formula & space group & case & method & remark & ZPL energy for hole capture by the 0 charge state [eV] & relaxation energy E$_{rel}$ (hole capture, initial charge 0) [eV] & average phonon energy for hole capture in charge state 0 [meV] & Huang–Rhys factor (lower bound) for hole capture in the 0 charge state & classical activation energy for non-radiative capture of a hole by the defect with charge 0 [eV] & peak emission energy E$_{em}$ for hole capture at charge 0 (if radiative) [eV] \\
\hline
cubic scandium oxide & Ia$\bar{3}$ & $\mathrm{F_{O}}$ & HSE06 hybrid DFT & a charge may not be stable; this method missed its lab check on levels & 5.38 & 1.18 & 61 & 19.2 & 3.76 & 4.21 \\